Formula  Case  Functional  Remark  Emission width at 0 K (hole capture at charge -2) [eV]
Si-I  defect pair of a C substitutional and a C substitutional, net spin 1 μB at charge -1 and 0 μB at charge -2  HISS  the pair isn't bound at some charges; such values missed their lab check  0.19